Simulation summary

Formula & Symmetry & Theory & Result \\
\hline
CoGe4InY4 & C2/m & r²SCAN & cell volume per atom 21 A^3/atom \\
As3CSc8Se3 & R-3m & r²SCAN & mean Bader charge on scandium atoms 1.60 e; mean Bader charge on carbon atoms -2.37 e; mean Bader charge on arsenic atoms -1.92 e; mean Bader charge on selenium atoms -1.56 e \\
PbPdO2 & Imma & r²SCAN & absorption cross section per unit volume of a small sphere in water from 400 to 700 nm 6.3 μm²/μm³; absorption cross section per unit volume of a small sphere in water from 700 to 1350 nm 0.85 μm²/μm³ \\
HfNa2Pb3S6 & C2/m & r²SCAN & DOS effective mass md* of the conduction band 1.1 m0; conduction band effective density of states Nc at 300 K 2.7e+19 cm^-3; E_CB2 − E_CB1 0.26 eV; hole effective mass 0.38 m0; hole density-of-states effective mass 0.40 m0; hole effective density of states (Nv) at 300 K 6.3e+18 cm^-3 \\
NiRhY2 & Amm2 & r²SCAN & interband contribution to ε2 at 3 eV 13; interband contribution to ε2 at 5 eV 5.5 \\
As2MnRbRu & I-4m2 & r²SCAN & Rb 4p electron count per atom (filled states) 6.0; Rb 4p-band center vs. EF (occupied states) -12.21 eV; Mn 3d electron count per atom (filled states) 5.7; Mn 3d-band center vs. EF (occupied states) -2.90 eV; Ru 4d electron count per atom (filled states) 7.4; Ru 4d-band center vs. EF (occupied states) -2.69 eV \\
Ba2CaBi2CuF14 & C2/c & r²SCAN & minimum Cu–F interatomic distance 1.89 Å; minimum Bi–F interatomic distance 2.18 Å; minimum Ca–F interatomic distance 2.23 Å; minimum Ba–F interatomic distance 2.59 Å \\
Cs4Pb3F10 & I4/mmm & r2SCAN shifted to the HSE06 gap & n(E ⊥ c) at 589 nm 1.70; refractive index nc at 589 nm 1.69 \\